PBEsol on HSE06 geometries gives a Ga-for-Al substitution neighboring a Zn-for-Al substitution in α-aluminum(III) oxide (charge 0, spin 1/2, about C1 symmetry, nucleus: Al with 6 O at 1.83 to 1.98 Å, 1.88 Å from the atom with the most spin) (remark: HSE06, which gave the structure, may spread the hole too far) an aluminum-27 nuclear quadrupole coupling eQV_zz/h of -2.13 MHz and a ∫(ρ↑ − ρ↓) dV over the atom's Voronoi cell of -0.002 electrons.
r²SCAN predicts that an O atom (of a hydroxyl; neighbours Ga at 1.92 Å (which has 4 O), Zn at 2.04 Å (4 O), Zn at 2.43 Å (5 O); H at 0.992 Å; 0.99 Å from the defect) at interstitial H (charge -1; as a hydroxyl; nearest metals Zn at 2.3 Å, Ga at 2.4 Å, Ga at 2.5 Å, Ga at 2.7 Å and Ga at 2.8 Å) in amorphous Ga-Zn oxide (Ga:Zn = 2:1) (remark: not checked against measurements; a learned potential made the glass; metals trap two of the electrons; includes a lasting rearrangement of the glass; without the cell's charged background, about 0.2 eV higher per unit of positive charge; with the core hole its sign may differ) has an O 1s XPS binding energy shift (initial-state approximation) referenced to the mean of all O sites in the defect-free film of 0.69 eV and an initial-state O 1s core-level shift (CLS) from the same atom's binding energy in the pristine structure of 0.84 eV.
RPBE//rev-vdW-DF2 predicts that SiH$_{3}$CH$_{3}$* dissociation to SiH$_{2}$CH$_{3}$* + H* on the Co/Si termination of CoSi(100), Cp-precovered at 1.9 nm⁻² (periodic surface cell of 1.56 square nanometres) (remark: it may split as it lands) has an activation barrier relative to the adsorbed reactant of 0.19 eV.
RPBE on rescaled r2SCAN geometries gives the substitutional Zr-S pair (both on Cu sites) in copper (Fm$\bar{3}$m) (cell with 108 lattice sites, actual separation 4.57 Å, nominal site separation 4.37 Å, 2 mutual host neighbours) (remark: the same calculation in r2SCAN missed its lab check on indium's pairs in Cu and Ag) an E$_{b}$ (positive if bound) of 0.067 eV.
r2SCAN ΔSCF on r2SCAN+rVV10 geometries predicts that a surface Ni atom (bonded to 6 Si, and to Co of the adsorbate; 1.4 Å below the adsorbate-free surface's top heavy atom) beside intact adsorbed CoCp(CO)2 on bare NiSi(010), in the setting Pnma, whose b is the shortest axis (coverage 0.89 per nm²) (remark: its lab check passed, but had no case like this; the thin slab distorts; the surface is metastable, as it has a lower form; partly dissociated, with a bond stretched by over 18%) has a nickel 2p3/2 core-electron binding energy shift (ΔCEBE) from the same level in the substrate of -0.32 eV and a ΔBE_final(Ni 2p3/2) vs. substrate peak of -0.08 eV.
RPBE//rev-vdW-DF2 predicts that Ta(CH$_{3}$OH)(CH$_{3}$O)$_{4}$(NH$_{2}$) on N-terminated ε-TaN(10$\bar{1}$1) (remark: the same calculation in rev-vdW-DF2 missed its lab check; some starts fell apart, so it may be short-lived) has an E$_{form}$ (ref. Ta(s), CH$_{4}$(g), H$_{2}$O(g), NH$_{3}$(g), H$_{2}$(g)) of 1.80 eV.
r2SCAN-D4/SMD//B3LYP-D4 gives the aqueous cleavage of the Si-C bond of Si(OH)2-CH2 in the ring Si(OH)2CH2(SiH2CH2) (a cluster model of SiC or SiCO) by OH⁻ (3 extra explicit H2O, [etchant] = 1 M, associative pathway) (remark: this method missed its lab check) a ΔG of the reactant complex vs. separated reactants (25 °C) of -8.5 kJ/mol, a Gibbs free energy of the first transition state (Si-O bond formation) relative to the separated reactants at 25 °C of 41.4 kJ/mol, a free energy ΔG of the reaction intermediate referenced to infinitely separated reactants (adduct, 25 °C) of 26.0 kJ/mol, a Gibbs free energy of TS2 (Si–C bond cleavage with H transfer) relative to the separated reactants at 25 °C of 42.3 kJ/mol and a ΔG$_{PC}$ relative to isolated reactants (T = 25 °C) of -170.1 kJ/mol.
RPBE//rev-vdW-DF2 predicts that the reaction Si3H8* → SiH3SiHSiH3* + H* on Si-terminated Mo3Si(110) precovered with 3.7 PF3 per nm² (1.35 nm² cell) (remark: the layer rearranges into a higher form than its reference, and a lower one may exist; the barrier may be too high, as the path starts above the reactants' lowest state; the reactant is unbound in this method, so this means little) has an activation barrier relative to the adsorbed reactant of 0.90 eV.
HISS gives a Ge vacancy near the interface of pseudomorphic Ge on Si(001) (0.7 Å into the Ge from interface 1, at a site bonded to 2 Ge + 2 Si, Fermi level at the VBM of Ge, against Ge) (remark: one site in one model; not checked against measurements) a ΔE$_{f}$, charge state 0 of 3.37 eV, a ΔE$_{f}$, charge state -1 of 3.54 eV and a ΔE$_{f}$, charge state -2 of 3.97 eV.
GGA-PBEsol predicts that the band of the symmetric Si-C stretch of CH3 bonded to Si (mixed with the symmetric Si-O stretch of O bonded to two Si; one mode per cell) at the reacting site before the step O-SiMe3* + SiCl4 → O-SiCl3* + SiMe3Cl (earlier: SiMe3(NMe2) binds at O-H and loses NMe2 as HNMe2) on alpha-cristobalite SiO$_{2}$ (101) surface carrying 4.9 × 10¹⁴ single silanols/cm² (slab model with a cell area of 1.6 nm²) (remark: such values missed their lab check in r2SCAN+rVV10; less sure, as it couples to atoms that were held) has a harmonic frequency ω of 586 cm⁻¹.
HSE predicts that Be on Si's site in 4H-SiC (P63mc) (4H polytype, charge 0, spin 1, on the hexagonal site of Si, about Cs symmetry, nucleus: C with 4 Si at 1.89 to 1.91 Å, 3.01 Å from the atom with the most spin, mean of 2 alike) has a smallest-magnitude principal component of the carbon-13 HFC tensor of 1.19 MHz, an A(¹³C) principal value (second largest in magnitude) of 1.40 MHz, a ¹³C hyperfine tensor eigenvalue with the largest absolute value of 12.0 MHz and a core spin-polarisation contribution to the ¹³C Fermi contact term of -4.02 MHz.
r²SCAN gives a vacant As site in zincblende aluminium arsenide (spin state with total moment 1 μB for defect charge +2 and 0 μB for defect charge +1) (remark: one charge is never the lowest (negative U); such energies were too low in their lab check) a vertical photoluminescence energy for electron capture at charge +2 of 1.19 eV and a vertical excitation energy from the VBM to the defect level, initial charge state +2 of 0.62 eV.
r²SCAN predicts that indium mononitride (P6$_{3}$mc) (wurtzite, uniaxial tension along [10$\bar{1}$0], all other stress components relaxed) has a relative change in volume ΔV/V$_{0}$ under 15% tensile strain of 4.9 %, a relative change in volume ΔV/V$_{0}$ under 16.2% tensile strain of 4.6 %, a relative change in volume ΔV/V$_{0}$ under 16.9% tensile strain of 4.4 % and a relative change in volume ΔV/V$_{0}$ under 17.2% tensile strain of 3.8 %.
r²SCAN predicts that the (210) face of titanium(IV) carbide (Fm$\bar{3}$m) (15.5 Å slab model cleaved across an interlayer gap of 0.97 Å, relaxed with (1×1) periodicity, each face ending in Ti and C, C atom 0.94 Å deeper than the atom nearest the vacuum) (remark: may depend on the slab's thickness) has an outward relaxation relative to the bulk-terminated position of -0.01 Å, a lateral atomic relaxation from the bulk-truncated position of 0.05 Å, a Bader charge of -1.67 e and a shortest C-Ti interatomic distance of 1.948 Å.
r2SCAN with semicore states gives an O atom (bonded to 1 In and 2 Ga at 1.83 to 2.11 Å) in amorphous indium gallium zinc oxide with an atomic ratio of In:Ga:Zn = 2:3:1 (defect-free, melt-quenched sample 4) (remark: such values missed their lab check; a learned potential made the glass) a C_Q(¹⁷O) of 6.57 MHz.
r²SCAN gives an H on metal at interstitial H (charge -1) in InGaZnO$_{4}$ (amorphous, quench rate = 3 K/ps) (remark: such values missed their lab check, which had only other elements; a learned potential made the glass; most sites include a lasting rearrangement of the glass; most sites probably have a lower form) a mean abs(C_Q) of ²H over 4 sites coordinated by 1 In and 1 Ga of 0.051 MHz.
r2SCAN with semicore states gives an O atom (bonded to 3 Ga at 1.81 to 1.91 Å) in amorphous In-Ga oxide (In:Ga = 1:5) (defect-free, quenched sample 5) (remark: such values missed their lab check; a learned potential made the glass) a C_Q(¹⁷O) of 5.67 MHz.
r2SCAN+rVV10 gives planar-constrained hexagonal h-GaN with 4.17% of the cations replaced by Be and 4.17% by Zr (stress-free, Ga$_{44}$Be$_{2}$Zr$_{2}$N$_{48}$ SQS supercell, one configuration) an average Bader charge of Ga of 1.70 e, an average Bader charge of Be of 1.74 e, an average Bader charge of Zr of 2.33 e and an average Bader charge of N of -1.73 e.
GGA-PBEsol predicts that the band of the antisymmetric C-H stretch of CH3 bonded to N (mixed with the C-H stretch of CH3 bonded to N; the lower in wavenumber of 2 such; 2 modes per cell) at the reacting site after the step HfCp(NMe2)3 → Hf(C5H5)(NMe2)2* + NMe2* on p(2×2) buckled-dimer reconstruction of clean Si(100) (slab model with a cell area of 1.2 nm²) (remark: not checked against measurements; the product may have lower forms) has an out-of-plane IR intensity per cell of 6.1 km/mol.
G0W0@ωB97X-D3(BJ)//ωB97X-D3(BJ) gives gaseous Sn(OAc) (name: (acetato)tin) (remark: not checked against measurements) an ionisation energy of occupied level 1, counted from the highest, degenerate levels grouped of 6.8 eV, an ionisation energy of occupied level 2, counted from the highest, degenerate levels grouped of 10.2 eV, an ionisation energy of occupied level 3, counted from the highest, degenerate levels grouped of 10.7 eV, an ionisation energy of occupied level 4, counted from the highest, degenerate levels grouped of 11.4 eV, an ionisation energy of occupied level 5, counted from the highest, degenerate levels grouped of 13.9 eV and an ionisation energy of occupied level 6, counted from the highest, degenerate levels grouped of 14.1 eV.
ωB97M-V/SMD//B3LYP-D4 with no outer waters predicts that the reaction [Pt(NH$_{3}$)(OH)$_{4}$(H$_{2}$O)] + NH$_{3}$ ⇌ [Pt(NH$_{3}$)$_{2}$(OH)$_{4}$] + H$_{2}$O in aqueous solution (remark: not checked against measurements, and ωB97M-V/SMD's mean absolute error on binding constants is 9.3 log units) has a log K at 25 °C of 12.6 and a standard Gibbs free energy change for the reaction at 25 °C of -72.2 kJ/mol.
ωB97M-V/SMD//B3LYP-D4 gives OH⁻ attack on the Ge-Ge bond of Ge(OH)-Ge in water, at a corner site of a ten-atom Ge cluster capped with H that models a Ge(111) surface (direct reaction in 1 M etchant without forming an adduct, 3 extra explicit solvent waters) (remark: this method missed its lab check) a reactant complex (RC) electronic energy relative to infinitely separated reactants of -56.3 kJ/mol, an electronic energy of intermediate IM (target bond cleaved, entering group bonded to the central atom) measured from the separated-reactant limit of -14.9 kJ/mol, an electronic energy of TS2 (H transfer) relative to the separated reactants of 42.0 kJ/mol and an E$_{el}$(product complex) − E$_{el}$(separated reactants) of -30.3 kJ/mol.
PBEsol on HSE06 geometries gives interstitial H (charge -1; 2.3 Å into the amorphous HfO2 from the interface; nearest its centre are H at 0.0 Å, Hf at 2.0 Å and Hf at 2.0 Å) in a stack of amorphous HfO$_{2}$/amorphous Al$_{2}$O$_{3}$ heterostructure (remark: atoms' shifts narrowly missed their lab check; one small model of the interface) an initial-state O 1s XPS shift produced by the defect at a single atomic site 2.7 Å from its center of -0.17 eV, an initial-state O 1s XPS shift produced by the defect at a single atomic site 2.8 Å from its center of -0.16 eV, an initial-state Hf 4f XPS shift produced by the defect at a single atomic site 3.1 Å from its center of -0.19 eV, an initial-state Hf 4f XPS shift produced by the defect at a single atomic site 3.3 Å from its center of -0.13 eV, an initial-state O 1s XPS shift produced by the defect at a single atomic site 3.5 Å from its center of -0.12 eV and a defect-induced ΔE$_{B}$(O 1s) (initial state, one atom 3.6 Å from the defect center, lower of 2 distinct values there) of -0.38 eV.
B2GP-PLYP-D3(BJ)//ωB97X-D3(BJ) gives the gas-phase dissociative ionization Mg(OH)(acac) + e⁻ → Mg(OH) + acac⁺ (rearranged) + 2 e⁻ (acac: acetylacetonato) (remark: not checked against measurements) a thermochemical reaction threshold ΔE(0 K) of 13.57 eV.
ωB97X-D3(BJ) predicts that the transition structure for formation of GeCl$_{3}$CH$_{3}$ and In(CH$_{3}$)$_{2}$Cl via gas-phase ligand exchange of GeCl$_{4}$ with In(CH$_{3}$)$_{3}$ (on the S = 0 spin surface) has a r_Ge–Cl (breaking bond) of 2.21 Å, a Ge–Cl Mayer BO (bond being broken) of 0.82, a r_In–C (breaking bond) of 2.27 Å, an In–C Mayer BO (bond being broken) of 0.62, a Ge-C distance (forming bond) of 2.54 Å and a Mayer bond order (MBO) of the Ge–C bond being formed of 0.43.
optB86b-vdW gives an antiparallel bilayer of GaSe-type InS on ZrSe2 sliding from AbC AccA to AbC BaaB stacking (stacking listed bottom to top, anions in uppercase, layers strained to a common in-plane lattice constant) (remark: not checked against measurements) a lattice constant a of 3.814 Å, a shift in the vacuum electrostatic potential step, Δ(V$_{above}$ − V$_{below}$) of -58.4 mV and a switchable 2D polarisation (half the magnitude of the change in vertical dipole per unit area) of 0.259 pC/m.
r²SCAN gives Re on Ti's site in tetragonal SrTiO3 (I4/mcm) (net spin 1 μB at charge +2 and 2 μB at charge +1) (remark: depends on the cell's size; may include a distortion of the host itself; this method missed its lab check) a (2+/+) level relative to the valence band maximum of 1.77 eV and a (2+/+) level's depth below the conduction band minimum of 0.53 eV.
HSE predicts that an O vacancy holding one H (charge 0; as H on metal; the missing O was bonded to 1 Ga and 2 Zn; nearest metals Zn at 1.7 Å, Ga at 1.9 Å, Zn at 2.3 Å, Zn at 3.2 Å and Zn at 3.4 Å) in amorphous Ga-Zn-O with Ga:Zn = 1:2 (remark: not checked against measurements; a learned potential made the glass; it may ionize in a larger cell) has a relative energy E$_{rel}$ (zero at the mean of the two neighboring charge states, positive for a never-stable form) of 0.80 eV.
HSE gives a Ge vacancy near the interface in a HfO$_{2}$/SiO$_{2}$/Si$_{0.5}$Ge$_{0.5}$(001) stack, Si$_{0.5}$Ge$_{0.5}$ strained to Si (1.7 Å into the Si0.5Ge0.5 from interface 1, the upper (001) face of Si0.5Ge0.5 against SiO2, at a site bonded to 4 Si, Fermi level at the VBM of Si0.5Ge0.5, against Ge) (remark: one site in one model; the defect moves or rebonds away from this site; not converged with the cell's size; not checked against measurements) a ΔE$_{f}$, charge state +1 of 3.56 eV.
HSE06 ΔSCF on r2SCAN geometries predicts that an O atom (of a hydroxyl; neighbours Ga at 1.87 Å (which has 4 O), In at 2.18 Å (6 O); H at 1.028 Å; 1.03 Å from the defect) at interstitial H (charge +1; as a hydroxyl; nearest metals Ga at 2.3 Å, Zn at 2.5 Å, Ga at 2.7 Å, In at 2.7 Å and Ga at 3.0 Å) in amorphous indium gallium zinc oxide with an atomic ratio of In:Ga:Zn = 3:2:1 (remark: a learned potential made the glass; without the cell's charged background, about 0.2 eV higher per unit of positive charge) has a core-electron binding energy shift ΔCEBE of O 1s from the O mean in the defect-free film of 1.15 eV.
PBEsol ΔSCF on r2SCAN+rVV10 geometries gives a surface O atom (bonded to Zn, and to In of the adsorbate; accepting an H bond from O; 0.6 Å above the adsorbate-free surface's top heavy atom) beside the adsorbed product of the step O-In(NMe2)2* + H2O → O-In(NMe2)(OH)* + HNMe2 (earlier: In(NMe2)3 monomer binds at O-H and loses NMe2 as HNMe2) on hydroxylated (0001) surface of wurtzite ZnO with 5.6 bridging OH groups per nm² (adsorption density 0.92 nm⁻²) (remark: its lab check passed, but had no case like this; the slab has an unscreened polarization field; the slab's own field lowers the top's lines by roughly 0.2 eV against the substrate's; the product may have lower forms) a BE(O 1s) relative to E$_{vac}$ of the surface prior to adsorption (single-line experimental calibration) of 532.22 eV and an oxygen 1s core-electron binding energy shift (ΔCEBE) from the same level in the substrate of -1.30 eV.
B3LYP-D4/C-PCM gives the first transition state in the aqueous cleavage of the Si-O bond of SiF-O at a corner of the cube Si8O12, whose other corners bear H (a cluster model of SiO2) by H3PO4 (3 further explicit waters, etchant at 1 mol/L, associative path; at this point: Si-O forms) a Si–O_LG distance (LG: leaving group) of 1.627 Å, a Si-O distance (forming bond) of 2.195 Å and an angle between the incoming and leaving groups at the reaction center of 84 deg.